Relaxed structures from a DFT study of Si on Hf's site near the interface of Hf0.5Zr0.5O2/SiO2 on Si(001)

They can include metastable forms and reference structures, such as a clean host or a free molecule. Learned potentials proposed many of the starting structures, and made any amorphous part.

A periodic cell (H4Hf16O130Si123Zr16, charge -2), relaxed in r2SCAN:
289
Lattice="10.8885 0 0 0 10.8885 0 1.0861 -0.355 38.0228" pbc="T T T"
O 2.866 2.739 0.176
O 8.327 8.118 0.232
Si 4.043 3.867 0.323
Si 9.472 9.273 0.303
Si 2.022 7.053 0.415
Si 1.611 1.735 0.459
Si 7.216 6.972 0.539
Si 4.12 9.392 0.451
Si 7.519 1.805 0.617
Si 9.194 3.58 0.642
Si 2.846 0.059 1.645
Si 0.257 8.154 1.572
Si 5.686 2.798 1.689
Si 8.501 0.027 1.751
Si 8.326 5.389 1.833
Si 3.045 5.472 1.76
Si 5.648 8.201 1.775
Si 0.117 2.769 1.886
Si 4.285 1.39 3.006
Si 9.801 6.804 3.028
Si 1.544 9.54 3.026
Si 1.572 4.167 3.101
Si 7.048 9.581 3.078
Si 9.799 1.303 3.228
Si 6.937 4.117 3.194
Si 4.357 6.816 3.163
Si 5.643 0.038 4.405
Si 2.94 2.749 4.397
Si 2.924 8.202 4.405
Si 8.419 8.176 4.39
Si 8.361 2.716 4.458
Si 0.228 5.5 4.464
Si 0.275 10.845 4.516
Si 5.658 5.482 4.562
Si 1.621 1.385 5.808
Si 6.995 1.375 5.8
Si 4.261 4.092 5.821
Si 9.743 4.101 5.792
Si 1.583 6.859 5.8
Si 7.073 6.851 5.826
Si 9.75 9.508 5.813
Si 4.296 9.555 5.781
Si 8.376 0.009 7.117
Si 0.225 2.741 7.137
Si 5.647 2.74 7.141
Si 2.923 5.487 7.141
Si 5.673 8.206 7.144
Si 2.965 0.031 7.167
Si 8.406 5.461 7.17
Si 0.219 8.169 7.17
Si 4.327 1.391 8.529
Si 9.726 1.377 8.479
Si 1.571 4.131 8.493
Si 7.005 4.096 8.496
Si 4.305 6.826 8.498
Si 9.757 6.82 8.54
Si 1.582 9.542 8.501
Si 7.042 9.56 8.506
Si 11.066 -0.008 9.817
Si 8.35 2.724 9.837
Si 2.967 2.801 9.822
Si 2.964 8.2 9.848
Si 5.708 0.035 9.862
Si 5.659 5.46 9.853
Si 11.109 5.457 9.878
Si 8.378 8.188 9.867
Si 1.574 1.396 11.051
Si 9.68 4.105 11.177
Si 1.597 6.841 11.204
Si 7.002 6.828 11.214
Si 4.372 9.546 11.194
Si 7.036 1.376 11.277
Si 4.329 4.117 11.261
Si 9.713 9.551 11.253
Si 2.989 0.115 12.374
Si 11.053 2.665 12.384
Si 5.689 2.748 12.645
Si 2.979 5.534 12.578
Si 8.349 5.479 12.566
Si 5.692 8.184 12.621
Si 11.118 8.191 12.559
Si 8.335 -0.028 12.674
Si 1.51 4.068 13.64
Si 1.692 9.627 13.703
Si 4.284 1.343 13.922
Si 9.796 1.336 13.891
Si 9.738 6.843 13.924
Si 7.027 4.134 14.022
Si 4.275 6.91 14.043
Si 7.004 9.5 14.137
Si 2.607 2.572 15.003
Si 10.943 5.196 15.039
Si 0.58 0.207 15.111
Si 8.744 2.97 15.163
Si 3.293 8.773 15.17
Si 5.091 10.416 15.218
Si 5.872 5.766 15.33
Si 8.244 7.879 15.448
O 1.568 1.433 15.558
O 9.86 4.088 15.649
O 7.074 6.786 15.756
H 0.855 5.809 16.121
O 2.98 3.485 16.303
O 8.198 2.178 16.488
O 11.218 10.256 16.502
H 5.366 -0.055 16.623
O 2.48 8.608 16.615
O 5.181 5.395 16.759
O 8.904 8.161 16.934
Si 1.302 9.355 17.463
O 6.436 3.433 17.885
Si 2.538 3.462 17.86
Si 7.88 2.703 17.988
O 9.998 5.97 17.958
O 1.047 4.097 18.077
Si 5.328 4.59 18.147
Si 9.783 7.561 18.174
O 11.233 8.273 18.178
O 2.517 1.925 18.31
O 9.212 3.529 18.431
O 3.813 4.167 18.594
Si 10.461 4.564 18.632
O 2.018 10.271 18.579
O 7.614 1.471 18.975
Si 2.041 0.802 19.343
O 5.967 5.432 19.362
O 9.05 7.809 19.613
O 11.411 1.189 19.803
O 6.631 10.18 20.05
O 10.628 4.78 20.217
Si 7.593 0.593 20.313
O 9.142 0.131 20.56
O 3.008 0.811 20.624
Si 6.353 4.978 20.877
O 4.839 8.321 20.895
O 7.771 4.22 21.019
Si 10.454 0.924 21.063
O 2.106 8.328 21.148
Si 9.06 7.94 21.231
O 3.456 6.035 21.314
Si 6.134 9.225 21.265
O 5.159 4.033 21.486
Si 3.504 7.64 21.593
O 7.108 1.305 21.661
Zr 9.609 4.389 21.82
O 6.341 6.307 21.752
O 7.58 8.533 21.774
O 10.084 2.319 21.869
O 10.31 8.687 21.851
O 9.071 6.502 22.037
O 2.72 3.493 22.142
Si 3.822 4.68 22.121
O 11.205 0.161 22.283
Hf 3.097 1.32 22.515
O 5.63 10.118 22.537
Zr 1.18 9.075 22.761
O 11.201 4.897 23.102
O 3.438 7.886 23.204
O 2.816 10.342 23.175
Zr 7.377 6.565 23.424
Hf 6.611 0.891 23.553
O 4.791 1.834 23.555
O 1.584 1.955 23.619
O 3.706 5.017 23.765
Hf 10.486 1.527 23.948
O 8.432 1.976 24.042
O 6.373 4.861 24.015
O 8.788 4.876 23.98
Hf 1.798 3.962 24.116
O 5.755 7.509 24.335
Zr 4.493 9.348 24.272
O 0.774 7.839 24.413
Zr 10.342 6.166 24.621
O 8.688 7.51 24.8
O 10.669 -0.128 24.908
O 6.401 10.196 24.885
O 10.985 3.049 25.246
Zr 7.526 3.585 25.163
Hf 5.031 5.828 25.232
O 3.846 0.213 25.342
O 1.276 5.504 25.43
O 6.497 1.752 25.51
Zr 4.447 2.148 25.806
O 2.684 3.121 25.82
O 3.411 8.615 25.885
O 5.508 4.011 26.206
Hf 1.91 7.273 26.19
O 6.755 6.212 26.444
O 3.577 6.087 26.584
O 9.896 6.148 26.599
O 8.603 9.772 26.642
Hf 8.316 7.629 26.836
Zr 6.665 -0.251 26.864
Hf 10.464 10.482 26.874
O 1.576 0.822 27.046
O 1.159 9.103 27.014
Zr 3.022 10.336 27.038
Hf 0.944 2.738 27.131
O 8.012 3.726 27.06
O 10.005 1.524 27.189
O 4.767 1.032 27.509
O 6.583 8.72 27.67
Zr 6.542 4.921 28.084
O 10.449 3.951 28.242
O 1.652 6.745 28.182
O 9.904 7.968 28.185
O 7.336 1.158 28.259
O 2.313 3.67 28.37
Hf 8.931 2.515 28.541
Zr 3.343 5.431 28.603
O 8.108 6.131 28.65
O 4.894 3.77 28.768
Hf 10.056 5.897 28.787
O 5.174 6.439 28.919
O 2.768 9.583 29.033
O 10.592 10.375 29.023
Zr 11.634 8.551 29.143
Zr 5.632 1.891 29.287
O 7.325 3.459 29.546
Hf 5.805 8.331 29.49
O 0.861 1.901 29.569
O 5.417 10.427 29.708
O 3.747 1.455 30.023
Hf 2.367 2.927 30.3
O 10.993 6.968 30.295
O 9.218 1.842 30.447
O 2.767 5.114 30.459
O 7.388 8.163 30.53
Hf 3.623 10.326 30.633
Zr 10.876 0.495 30.764
O 9.594 4.603 30.847
O 4.458 8.462 31.043
O 11.772 9.368 31.072
O 5.882 2.471 31.392
Zr 7.938 3.23 31.557
O 1.995 0.84 31.744
O 1.091 3.632 31.832
O 3.559 3.4 32.136
Si 10.608 4.459 32.08
Si 7.705 8.413 32.09
O 7.095 4.967 32.198
Hf 11.149 7.839 32.282
O 2.403 7.209 32.387
O 9.161 7.867 32.402
O 7.458 9.972 32.431
O 9.882 0.12 32.501
Si 4.857 2.606 32.642
Zr 2.525 5.167 32.595
O 7.798 1.718 32.843
O 11.233 5.786 32.75
O 3.267 9.842 32.832
O 6.502 7.613 32.935
Si 8.392 0.247 33.096
Si 2.783 0.473 33.129
O 4.278 1.148 33.078
O 4.744 5.944 33.087
Hf 4.074 7.948 33.078
O 9.775 3.575 33.206
Si 6.392 5.951 33.234
O 5.442 3.347 33.98
O 11.223 8.706 34.076
O 1.949 0.764 34.451
O 2.432 5.211 34.562
O 7.202 5.828 34.647
O 8.213 0.035 34.716
Si 9.992 3.423 34.859
O 3.421 7.627 34.95
O 11.518 2.871 35.203
O 8.807 2.487 35.402
O 9.646 4.897 35.419
O 9.277 7.456 35.386
O 3.484 2.563 35.462
Si 5.111 2.824 35.502
Si 10.769 8.139 35.502
Si 1.967 1.948 35.569
Si 8.501 6.051 35.608
Si 2.453 6.47 35.58
Si 7.798 1.242 35.705
O 6.192 1.596 35.666
O 11.835 6.986 35.898
O 5.44 3.837 36.741
O 10.813 9.24 36.729
O 1.882 1.261 37.036
O 2.896 5.894 37.037
O 7.879 5.992 37.108
O 8.138 0.788 37.209
H 10.767 3.651 37.337
H 5.852 9.606 37.26
O 4.121 7.904 37.997

A periodic cell (H4Hf16O130Si123Zr16), relaxed in r2SCAN:
289
Lattice="10.8885 0 0 0 10.8885 0 1.0861 -0.355 38.0228" pbc="T T T"
O 2.861 2.761 0.19
O 8.315 8.137 0.216
Si 4.034 3.893 0.342
Si 9.454 9.297 0.297
Si 1.995 7.071 0.417
Si 4.095 9.41 0.437
Si 1.594 1.774 0.475
Si 7.188 7.002 0.511
Si 7.502 1.824 0.592
Si 9.179 3.601 0.63
Si 2.824 0.075 1.638
Si 0.234 8.173 1.571
Si 8.477 0.047 1.739
Si 5.675 2.806 1.687
Si 8.299 5.41 1.809
Si 3.022 5.492 1.765
Si 5.627 8.223 1.764
Si 0.094 2.799 1.897
Si 4.27 1.398 3
Si 9.776 6.814 3.016
Si 1.528 9.553 3.021
Si 1.555 4.186 3.108
Si 7.03 9.596 3.068
Si 9.778 1.316 3.221
Si 6.929 4.128 3.183
Si 4.344 6.832 3.157
Si 5.625 0.046 4.405
Si 2.925 2.757 4.398
Si 2.909 8.212 4.408
Si 8.398 8.186 4.386
Si 0.254 -0.033 4.513
Si 8.346 2.727 4.463
Si 0.205 5.515 4.466
Si 5.644 5.487 4.556
Si 1.605 1.388 5.807
Si 6.979 1.38 5.8
Si 4.25 4.097 5.819
Si 9.731 4.108 5.796
Si 1.566 6.866 5.801
Si 7.058 6.854 5.824
Si 9.733 9.513 5.811
Si 4.283 9.56 5.784
Si 8.36 0.011 7.126
Si 0.212 2.741 7.148
Si 2.908 5.487 7.147
Si 2.948 0.032 7.176
Si 5.632 2.742 7.153
Si 8.39 5.463 7.18
Si 5.659 8.204 7.154
Si 11.091 8.174 7.179
Si 4.316 1.385 8.538
Si 9.715 1.371 8.489
Si 1.564 4.126 8.501
Si 6.994 4.093 8.508
Si 4.293 6.82 8.507
Si 9.746 6.817 8.549
Si 1.569 9.539 8.513
Si 7.03 9.556 8.514
Si 11.053 -0.015 9.84
Si 2.957 2.793 9.841
Si 5.695 0.026 9.88
Si 8.339 2.715 9.858
Si 11.101 5.45 9.893
Si 5.647 5.453 9.874
Si 2.949 8.19 9.87
Si 8.367 8.182 9.885
Si 1.566 1.386 11.072
Si 9.678 4.092 11.193
Si 1.586 6.826 11.227
Si 6.993 6.82 11.233
Si 4.361 9.533 11.214
Si 7.024 1.361 11.295
Si 4.318 4.106 11.281
Si 9.703 9.538 11.275
Si 2.978 0.099 12.4
Si 11.049 2.654 12.416
Si 2.967 5.514 12.609
Si 8.346 5.469 12.583
Si 11.105 8.174 12.586
Si 8.321 -0.044 12.701
Si 5.676 2.728 12.667
Si 5.683 8.168 12.652
Si 1.509 4.046 13.683
Si 1.687 9.602 13.724
Si 4.278 1.317 13.949
Si 9.792 1.313 13.912
Si 7.029 4.113 14.026
Si 9.73 6.823 13.953
Si 4.273 6.878 14.072
Si 6.995 9.482 14.171
Si 2.599 2.533 15.04
Si 0.57 0.173 15.136
Si 10.935 5.176 15.074
Si 8.738 2.95 15.176
Si 3.288 8.739 15.191
Si 5.082 10.393 15.253
Si 5.875 5.721 15.351
Si 8.229 7.852 15.48
O 1.558 1.394 15.592
O 9.849 4.066 15.674
O 7.056 6.761 15.785
H 0.842 5.791 16.16
O 2.982 3.419 16.352
O 8.169 2.152 16.486
O 11.199 10.209 16.518
O 2.465 8.559 16.625
H 5.347 -0.076 16.659
O 5.212 5.284 16.771
O 8.891 8.121 16.968
Si 1.288 9.306 17.472
Si 2.527 3.409 17.903
Si 7.881 2.63 18.004
O 6.404 3.302 17.981
O 9.99 5.924 17.988
O 1.035 4.048 18.094
Si 5.324 4.5 18.171
Si 9.778 7.515 18.196
O 11.226 8.226 18.199
O 2.498 1.887 18.396
O 9.193 3.487 18.438
O 3.802 4.122 18.632
Si 10.448 4.511 18.642
O 2.013 10.222 18.581
O 7.726 1.361 18.971
Si 2.036 0.723 19.386
O 5.972 5.361 19.372
O 9.055 7.754 19.644
O 11.414 1.085 19.896
O 6.685 10.097 20.037
O 10.612 4.692 20.236
Si 7.633 0.512 20.318
O 9.154 0.027 20.677
O 3.003 0.678 20.671
O 4.894 8.222 20.835
Si 6.342 4.893 20.879
O 7.757 4.135 21.046
O 2.161 8.313 21.065
Si 10.471 0.821 21.162
Si 6.164 9.148 21.237
O 3.446 5.965 21.285
Si 9.092 7.871 21.257
O 5.147 3.955 21.502
Si 3.535 7.578 21.507
O 7.091 1.258 21.632
Zr 9.598 4.264 21.82
O 6.326 6.218 21.766
O 7.594 8.45 21.8
O 10.372 8.58 21.868
O 10.099 2.217 21.96
Si 3.809 4.622 22.116
O 9.092 6.427 22.069
O 2.711 3.426 22.17
O 11.234 0.062 22.391
Hf 3.063 1.258 22.541
O 5.591 10.06 22.476
Zr 1.271 9.001 22.726
O 11.196 4.812 23.078
O 3.441 7.871 23.114
Zr 7.38 6.485 23.402
O 2.854 10.324 23.359
Hf 6.604 0.858 23.517
O 4.717 1.735 23.621
O 1.575 1.878 23.69
O 3.708 4.988 23.753
O 8.795 4.805 23.98
Hf 10.479 1.42 24.078
O 8.43 1.924 24.066
Hf 1.794 3.898 24.122
O 6.376 4.811 24.072
Zr 4.579 9.24 24.208
O 5.734 7.439 24.326
O 0.777 7.834 24.389
Zr 10.391 6.135 24.496
O 6.637 10.131 24.727
O 8.703 7.428 24.769
O 10.457 -0.212 25.111
Zr 7.553 3.533 25.162
O 11 2.944 25.34
O 1.298 5.506 25.34
Hf 4.995 5.768 25.251
O 6.468 1.732 25.491
O 4.412 -0.013 25.581
O 2.719 3.204 25.817
O 3.352 8.578 25.766
Zr 4.409 2.158 25.875
Hf 1.869 7.258 26.174
O 5.487 3.975 26.266
O 9.994 6.101 26.528
O 6.691 6.276 26.52
O 3.557 6.107 26.599
Zr 6.502 -0.124 26.71
Hf 8.416 7.41 26.779
O 8.256 9.54 26.88
O 2.048 0.9 26.954
Hf 10.208 10.185 27.025
O 8.021 3.724 27.052
O 1.221 9.167 27.05
Zr 3.174 10.197 27.101
Hf 1.035 2.61 27.208
O 10.121 1.321 27.329
O 4.793 1.21 27.613
O 5.379 9.351 27.621
O 10.031 8.056 27.997
O 7.333 1.112 28.207
O 10.475 3.891 28.241
Zr 6.567 4.931 28.154
O 1.579 6.694 28.154
O 2.34 3.706 28.368
Hf 8.944 2.458 28.495
Zr 3.409 5.447 28.618
O 8.265 6.112 28.57
Hf 10.23 5.858 28.738
O 4.919 3.89 28.875
O 5.215 6.542 28.912
O 2.869 9.57 29.075
O 10.596 10.318 29.102
Zr 0.855 8.572 29.163
Zr 5.665 1.85 29.398
O 0.953 1.865 29.518
O 7.352 3.425 29.534
Hf 5.571 8.51 29.478
O 5.397 -0.236 30.019
O 3.718 1.557 30.072
Hf 2.366 3.014 30.31
O 11.003 7.038 30.256
O 7.304 8.368 30.309
O 9.276 1.869 30.411
O 2.716 5.215 30.44
Hf 3.532 10.465 30.743
Zr 10.902 0.534 30.783
O 9.64 4.654 30.809
O 4.381 8.546 31.062
O 1.026 9.422 31.08
O 5.902 2.547 31.439
Zr 7.976 3.289 31.548
O 1.981 0.916 31.812
O 1.095 3.692 31.842
Si 7.689 8.515 31.884
O 3.583 3.514 32.11
Si 10.618 4.532 32.073
O 7.104 5.019 32.145
O 9.158 7.977 32.171
Hf 11.142 7.921 32.271
O 7.466 10.051 32.334
O 2.399 7.293 32.419
O 9.903 0.137 32.492
Zr 2.532 5.253 32.594
Si 4.856 2.709 32.666
O 11.229 5.873 32.727
O 7.858 1.773 32.803
O 6.536 7.674 32.758
O 3.283 9.939 32.902
Si 8.398 0.282 33.063
O 4.249 1.265 33.114
O 4.757 6.041 33.06
Hf 4.065 8.022 33.116
Si 2.775 0.564 33.207
O 9.767 3.657 33.189
Si 6.412 6.043 33.153
O 5.427 3.446 34.005
O 11.171 8.773 34.056
O 1.92 0.829 34.511
O 2.431 5.266 34.55
O 7.192 5.942 34.581
O 8.172 0.076 34.674
Si 9.971 3.487 34.851
O 3.419 7.672 34.972
O 11.501 2.956 35.202
O 8.797 2.524 35.367
O 9.603 4.955 35.406
O 9.255 7.519 35.354
O 3.466 2.639 35.482
Si 5.097 2.89 35.518
Si 10.745 8.195 35.49
O 6.177 1.655 35.646
Si 1.943 2.038 35.603
Si 8.469 6.122 35.578
Si 2.435 6.514 35.583
Si 7.78 1.285 35.676
O 11.815 7.039 35.859
O 10.798 9.28 36.726
O 5.435 3.882 36.767
O 2.851 5.919 37.037
O 1.846 1.346 37.062
O 7.834 6.057 37.071
O 8.129 0.822 37.175
H 5.825 9.62 37.244
H 10.758 3.67 37.328
O 4.099 7.915 37.995

A periodic cell (H4Hf16O130Si123Zr16, charge -1, net moment 1 μB), relaxed in r2SCAN:
289
Lattice="10.8885 0 0 0 10.8885 0 1.0861 -0.355 38.0228" pbc="T T T"
O 2.874 2.756 0.187
O 8.326 8.133 0.21
Si 4.047 3.888 0.346
Si 9.468 9.291 0.299
Si 2.007 7.064 0.414
Si 4.106 9.404 0.444
Si 1.607 1.77 0.478
Si 7.202 6.996 0.511
Si 7.516 1.822 0.596
Si 9.19 3.596 0.637
Si 2.834 0.07 1.641
Si 0.246 8.165 1.571
Si 8.487 0.041 1.74
Si 5.685 2.8 1.691
Si 8.307 5.406 1.812
Si 3.031 5.487 1.766
Si 5.639 8.215 1.765
Si 0.105 2.791 1.9
Si 4.278 1.393 3.004
Si 9.785 6.809 3.019
Si 1.536 9.548 3.023
Si 1.564 4.181 3.111
Si 7.04 9.59 3.07
Si 9.787 1.31 3.224
Si 6.936 4.125 3.187
Si 4.351 6.827 3.159
Si 5.633 0.04 4.405
Si 2.932 2.751 4.398
Si 2.916 8.208 4.406
Si 8.407 8.18 4.386
Si 0.262 -0.04 4.513
Si 8.352 2.722 4.459
Si 0.212 5.509 4.466
Si 5.649 5.483 4.556
Si 1.612 1.382 5.806
Si 6.986 1.376 5.798
Si 4.255 4.091 5.819
Si 9.736 4.101 5.794
Si 7.064 6.849 5.823
Si 1.573 6.861 5.799
Si 9.741 9.507 5.811
Si 4.288 9.554 5.782
Si 8.366 0.006 7.118
Si 0.216 2.735 7.14
Si 5.638 2.735 7.146
Si 2.913 5.482 7.141
Si 5.663 8.199 7.146
Si 2.953 0.025 7.17
Si 8.395 5.456 7.173
Si 0.209 8.168 7.173
Si 4.319 1.381 8.531
Si 9.718 1.367 8.482
Si 1.566 4.121 8.493
Si 6.997 4.088 8.502
Si 4.296 6.816 8.501
Si 9.749 6.811 8.542
Si 1.573 9.534 8.507
Si 7.034 9.551 8.506
Si 11.055 -0.02 9.826
Si 8.342 2.71 9.846
Si 2.958 2.789 9.827
Si 5.697 0.019 9.867
Si 5.648 5.448 9.861
Si 11.102 5.444 9.88
Si 2.953 8.184 9.858
Si 8.369 8.177 9.871
Si 1.567 1.382 11.058
Si 9.679 4.088 11.181
Si 1.588 6.82 11.214
Si 6.994 6.815 11.219
Si 4.364 9.527 11.202
Si 7.026 1.356 11.282
Si 4.319 4.1 11.267
Si 9.703 9.533 11.261
Si 2.98 0.094 12.38
Si 11.049 2.648 12.397
Si 5.676 2.723 12.649
Si 2.967 5.508 12.592
Si 8.346 5.463 12.565
Si 5.683 8.161 12.634
Si 11.105 8.168 12.568
Si 8.321 -0.05 12.684
Si 1.507 4.04 13.668
Si 1.686 9.599 13.704
Si 4.275 1.314 13.931
Si 9.789 1.31 13.895
Si 9.728 6.818 13.937
Si 7.027 4.109 14.008
Si 4.27 6.875 14.055
Si 6.994 9.476 14.153
Si 2.595 2.526 15.024
Si 0.566 0.169 15.114
Si 10.931 5.17 15.056
Si 8.734 2.945 15.16
Si 3.284 8.738 15.172
Si 5.079 10.387 15.23
Si 5.872 5.718 15.33
Si 8.227 7.846 15.464
O 1.556 1.386 15.58
O 9.845 4.061 15.662
O 7.054 6.755 15.772
H 0.835 5.784 16.143
O 2.977 3.407 16.342
O 8.164 2.151 16.476
O 11.19 10.204 16.495
H 5.346 -0.082 16.637
O 2.46 8.561 16.611
O 5.207 5.281 16.753
O 8.882 8.116 16.957
Si 1.279 9.305 17.452
Si 2.522 3.408 17.892
Si 7.877 2.631 17.993
O 6.402 3.306 17.973
O 9.985 5.923 17.979
O 1.032 4.052 18.086
Si 5.32 4.504 18.155
Si 9.77 7.514 18.185
O 11.218 8.227 18.183
O 2.485 1.89 18.399
O 9.191 3.485 18.425
O 3.798 4.122 18.616
Si 10.444 4.51 18.633
O 1.996 10.226 18.563
O 7.72 1.367 18.968
Si 2.022 0.72 19.381
O 5.964 5.371 19.355
O 9.049 7.75 19.635
O 11.402 1.081 19.899
O 6.669 10.107 20.03
O 10.602 4.688 20.228
Si 7.619 0.52 20.317
O 9.139 0.033 20.678
O 2.992 0.665 20.662
O 4.884 8.223 20.815
Si 6.333 4.899 20.863
O 7.747 4.139 21.025
O 2.148 8.315 21.046
Si 10.457 0.823 21.166
Si 6.152 9.149 21.226
O 3.436 5.967 21.258
Si 9.079 7.869 21.25
O 5.136 3.959 21.477
Si 3.523 7.58 21.485
O 7.073 1.263 21.631
Zr 9.583 4.266 21.813
O 6.319 6.22 21.757
O 7.582 8.454 21.783
O 10.362 8.578 21.856
O 10.087 2.22 21.962
O 2.702 3.427 22.149
Si 3.8 4.625 22.095
O 9.076 6.426 22.065
O 11.22 0.064 22.394
Hf 3.048 1.25 22.535
O 5.575 10.052 22.468
Zr 1.264 9.002 22.716
O 11.184 4.818 23.059
O 3.428 7.872 23.091
Zr 7.359 6.464 23.408
O 2.84 10.321 23.357
Hf 6.585 0.849 23.518
O 4.689 1.722 23.619
O 1.57 1.883 23.687
O 3.7 5 23.726
O 8.78 4.799 23.974
Hf 10.471 1.424 24.087
O 8.419 1.91 24.075
Hf 1.792 3.91 24.101
O 6.355 4.783 24.051
Zr 4.58 9.213 24.2
O 5.71 7.415 24.331
O 0.759 7.853 24.379
Zr 10.38 6.143 24.473
O 6.656 10.118 24.709
O 8.69 7.421 24.753
O 10.444 -0.204 25.124
Zr 7.526 3.516 25.16
O 11.007 2.95 25.337
O 1.296 5.527 25.305
Hf 4.984 5.723 25.265
O 6.431 1.721 25.478
O 4.443 -0.046 25.572
O 2.732 3.276 25.793
O 3.333 8.582 25.753
Zr 4.345 2.109 25.89
Hf 1.849 7.266 26.17
O 5.468 3.939 26.265
O 10.013 6.112 26.509
O 6.705 6.237 26.486
O 3.538 6.129 26.585
Zr 6.507 -0.125 26.697
Hf 8.416 7.393 26.769
O 2.22 0.989 26.871
O 8.242 9.517 26.877
O 8.037 3.706 27.035
Hf 10.191 10.17 27.036
O 1.232 9.221 27.054
Zr 3.207 10.184 27.102
Hf 1.065 2.624 27.197
O 10.19 1.316 27.339
O 4.837 1.181 27.619
O 5.375 9.344 27.616
O 10.049 8.073 27.966
Zr 6.562 4.91 28.148
O 1.574 6.715 28.148
O 7.385 1.097 28.177
O 10.496 3.894 28.226
O 2.349 3.735 28.347
Hf 8.967 2.452 28.472
O 8.289 6.119 28.543
Zr 3.459 5.463 28.605
Hf 10.248 5.861 28.724
O 4.903 3.877 28.923
O 5.246 6.564 28.923
O 2.873 9.593 29.079
O 10.588 10.318 29.113
Zr 0.866 8.584 29.161
Zr 5.696 1.866 29.389
O 1.016 1.853 29.491
O 7.377 3.414 29.528
Hf 5.607 8.52 29.48
O 5.428 -0.236 30.019
O 3.75 1.559 30.078
O 11 7.054 30.248
Hf 2.415 3.032 30.28
O 7.342 8.374 30.312
O 9.322 1.883 30.396
O 2.743 5.237 30.431
Hf 3.565 10.474 30.741
Zr 10.934 0.549 30.774
O 9.661 4.661 30.797
O 4.405 8.548 31.056
O 1.041 9.424 31.08
O 5.931 2.552 31.445
Zr 8 3.29 31.533
O 2.006 0.911 31.813
O 1.122 3.691 31.808
Si 7.717 8.518 31.887
O 3.61 3.522 32.098
Si 10.647 4.53 32.053
O 7.133 5.024 32.141
O 9.179 7.973 32.188
Hf 11.165 7.923 32.266
O 7.497 10.054 32.338
O 2.421 7.303 32.416
O 9.935 0.143 32.485
Zr 2.556 5.259 32.571
Si 4.88 2.717 32.663
O 11.259 5.87 32.708
O 7.893 1.777 32.795
O 6.558 7.68 32.757
O 3.318 9.944 32.905
O 4.782 6.044 33.049
Si 8.432 0.287 33.059
O 4.271 1.276 33.117
Si 6.436 6.046 33.146
Hf 4.09 8.024 33.11
Si 2.8 0.567 33.206
O 9.805 3.657 33.178
O 5.444 3.455 34.006
O 11.192 8.776 34.054
O 1.944 0.829 34.51
O 2.457 5.268 34.534
O 7.213 5.946 34.577
O 8.205 0.084 34.67
Si 9.998 3.49 34.84
O 3.445 7.671 34.967
O 11.527 2.958 35.199
O 8.823 2.531 35.358
O 9.628 4.959 35.394
O 9.277 7.521 35.353
O 3.488 2.638 35.483
Si 5.119 2.893 35.516
Si 10.768 8.194 35.487
O 6.203 1.66 35.636
Si 1.966 2.037 35.603
Si 8.491 6.123 35.573
Si 2.46 6.511 35.572
Si 7.807 1.292 35.671
O 11.839 7.036 35.847
O 10.821 9.274 36.727
O 5.454 3.879 36.771
O 2.869 5.916 37.029
O 1.863 1.344 37.061
O 7.856 6.051 37.066
O 8.15 0.83 37.17
H 10.763 3.663 37.331
H 5.836 9.617 37.25
O 4.11 7.911 37.994
